Y2BiO2 [I4/mmm] by DFT-HSE06 → elastic constant C33 117.3 GPa, elastic constant C44 22.15 GPa, Poisson's ratio (Hill average) 0.303, longitudinal speed of sound in a polycrystal 4.176 km/s, transverse speed of sound in a polycrystal 2.221 km/s, elastic Debye temperature 271.7 K; vs measured: Debye temperature 256 K (polycrystal, calorimetric, nominal x = 1.6 sample, low-temperature fit, specific heat)
NaSbSe2 [R-3m] by DFT-PBEsol → elastic constant C33 53.71 GPa, elastic constant C44 23.25 GPa, Poisson's ratio (Hill average) 0.255, longitudinal speed of sound in a polycrystal 3.765 km/s, transverse speed of sound in a polycrystal 2.158 km/s, elastic Debye temperature 242.9 K
TaZrSe2 [P63/mmc] by DFT-HSE06 → elastic constant C33 326.0 GPa, elastic constant C44 4.98 GPa, Poisson's ratio (Hill average) 0.358
Nb4Ni3 [P6/mmm] by DFT-HSE06 → elastic constant C33 405.6 GPa, elastic constant C44 86.24 GPa, Poisson's ratio (Hill average) 0.277, longitudinal speed of sound in a polycrystal 6.297 km/s, transverse speed of sound in a polycrystal 3.495 km/s, elastic Debye temperature 475.8 K
IrNiP [P4/nmm] by DFT-PBEsol → elastic constant C33 483.7 GPa, elastic constant C44 75.26 GPa, Poisson's ratio (Hill average) 0.359, longitudinal speed of sound in a polycrystal 5.414 km/s, transverse speed of sound in a polycrystal 2.538 km/s, elastic Debye temperature 372.3 K
Rh2Cu3 [R-3m] by DFT-r2SCAN → elastic constant C33 332.2 GPa, elastic constant C44 71.69 GPa, Poisson's ratio (Hill average) 0.309, longitudinal speed of sound in a polycrystal 5.528 km/s, transverse speed of sound in a polycrystal 2.907 km/s, elastic Debye temperature 416.2 K
WPt4Ag3 [I4/mmm] by DFT-r2SCAN → elastic constant C33 240.1 GPa, elastic constant C44 79.53 GPa, Poisson's ratio (Hill average) 0.338, longitudinal speed of sound in a polycrystal 4.062 km/s, transverse speed of sound in a polycrystal 2.010 km/s, elastic Debye temperature 266.6 K
NiCo3Al4 [P4/mmm] by DFT-r2SCAN → elastic constant C33 214.6 GPa, elastic constant C44 158.1 GPa, Poisson's ratio (Hill average) 0.294, longitudinal speed of sound in a polycrystal 7.102 km/s, transverse speed of sound in a polycrystal 3.837 km/s, elastic Debye temperature 567.2 K
Cr2GaC MAX phase [P63/mmc] by DFT-HSE06 → elastic constant C33 394.8 GPa, elastic constant C44 175.0 GPa, Poisson's ratio (Hill average) 0.218, longitudinal speed of sound in a polycrystal 7.769 km/s, transverse speed of sound in a polycrystal 4.664 km/s, elastic Debye temperature 697.8 K
CsSnBiBr6 [P312] by DFT-PBEsol → elastic constant C33 7.92 GPa, elastic constant C44 4.49 GPa, Poisson's ratio (Hill average) 0.386, longitudinal speed of sound in a polycrystal 1.765 km/s, transverse speed of sound in a polycrystal 0.762 km/s, elastic Debye temperature 73.29 K
AgCu2BiSe4 [I-42m] by DFT-r2SCAN → elastic constant C33 73.67 GPa, elastic constant C44 15.93 GPa, Poisson's ratio (Hill average) 0.394, longitudinal speed of sound in a polycrystal 3.483 km/s, transverse speed of sound in a polycrystal 1.459 km/s, elastic Debye temperature 168.1 K
Hf6CoS2 [P-62m] by DFT-PBEsol → elastic constant C33 236.1 GPa, elastic constant C44 95.65 GPa, Poisson's ratio (Hill average) 0.280, longitudinal speed of sound in a polycrystal 4.444 km/s, transverse speed of sound in a polycrystal 2.458 km/s, elastic Debye temperature 316.0 K